hafnium zirconium titanium silicide HfZr$_2$TiSi$_8$ (space group Cm), +6.75% shear strain between [001] and [010] by DFT (LDA) → density of states within about 0.4 eV of the Fermi level 0.278 states/eV per atom
Mo3ReS8 (space group No. 44), shear strain of +5.4% between the [001] and [010] directions by PBE+D3(BJ) → density of states within about 0.4 eV of the Fermi level 0.241 states/eV per atom, energy relative to the unstrained cell 3.097 meV/atom, shear stress 0.915 GPa
TiMo4Cr3N8 (space group P3m1), at 8 GPa by optB86b-vdW → density of states within about 0.4 eV of the Fermi level 0.550 states/eV per atom
palladium sulfide PdS$_2$ (space group Pbca) by SCAN → density of states within about 0.4 eV of the Fermi level 0.166 states/eV per atom
LiZnC12 (space group P6/mmm) by DFT-r2SCAN → density of states within about 0.4 eV of the Fermi level 0.127 states/eV per atom
HfMo2N3 (space group C2/m) by r²SCAN+rVV10 → density of states within about 0.4 eV of the Fermi level 0.341 states/eV per atom
TaWMo2Se8 (space group Pmm2) by r²SCAN+rVV10 (remark: doubtful) → density of states within about 0.4 eV of the Fermi level 0.256 states/eV per atom
strontium hafnium niobium oxide Sr$_3$Hf$_2$NbO$_9$ (space group P4/mmm) by DFT-PBE (remark: doubtful) → density of states within about 0.4 eV of the Fermi level 0.155 states/eV per atom
Nb$_3$CS$_2$ (space group P$\bar{3}$m1) by WC → density of states within about 0.4 eV of the Fermi level 0.713 states/eV per atom
Hf3TiAl2C2 (space group P-3m1) by DFT-PBEsol → density of states within about 0.4 eV of the Fermi level 0.347 states/eV per atom
lithium silver oxide LiAg$_3$O$_2$ (space group Pn$\bar{3}$m), on the lattice of Na3LiO2 by r²SCAN+rVV10 → density of states within about 0.4 eV of the Fermi level 0.471 states/eV per atom
hafnium titanium silicide HfTi$_7$Si$_8$ (space group Pm) by DFT-PBE → density of states within about 0.4 eV of the Fermi level 0.392 states/eV per atom
zirconium scandium silicide Zr$_3$Sc$_5$Si$_8$ (space group C2) by vdW-DF-cx → density of states within about 0.4 eV of the Fermi level 0.487 states/eV per atom
Zr$_3$Si$_3$P$_8$ (space group P$\bar{6}$), at 5 GPa by DFT-PBEsol → density of states within about 0.4 eV of the Fermi level 0.378 states/eV per atom
Al$_3$B$_5$As$_8$ (space group P3m1) by PBE+D3(BJ) → density of states within about 0.4 eV of the Fermi level 0.327 states/eV per atom
TiZr2TaSe8 (space group C2/m), -0.75% biaxial strain in the (100) plane by PBE+D3(BJ) (remark: doubtful: the average over energy may be far from the value at the Fermi level itself, and can even change the other way) → density of states within about 0.4 eV of the Fermi level 0.355 states/eV per atom